Simulation summary

## CdZn3S3Se [P3m1]
DFT (r2SCAN) results
conduction-band effective mass: 0.17 mₑ

## orthorhombic CrB
RPA@PBEsol results
remark: doubtful: it includes the strain energy of another functional's geometry
formation enthalpy: -0.50 eV atom⁻¹
experimental value: formation enthalpy = -75.3 kJ/mol, or -0.39 eV/atom (298.15 K)

## Ba2LaSbO6 [Fm-3m], on the lattice of Ba2HoSbO6
hybrid DFT (HSE06) results
remark: without LO-TO splitting
ω_max(Γ): 856 cm-1

## YScIn2N4 [R-3m]
SCAN+rVV10 results
remark: doubtful
conduction-band effective mass: 0.22 mₑ

## KPbSb [P4/nmm]
PET-OMAD-S (machine-learned potential) results
V/N: 38.3 Å3/atom

## Y2InSe [R-3m]
PET-MAD-S 1.6 (machine-learned potential) results
second-order elastic constant C44: 56.87 GPa
Poisson's ratio from the Hill-averaged bulk and shear moduli: 0.312
vL (polycrystal): 4.163 km s⁻¹
vt (polycrystal): 2.175 km s⁻¹
ΘD (elastic): 242.4 K

## La2PtGe [Amm2]
HISS results
computed band gap Eg: 0.00 eV

## Ti4AsInN2 [P-6m2]
hybrid DFT (HSE06) results
remark: doubtful: it includes the strain energy of another functional's geometry
formation enthalpy: -1.28 eV atom⁻¹